DFT results

crystal	space group	functional	energy of formation [eV/atom]
SrGa2Te4	Cccm	r2SCAN	-0.89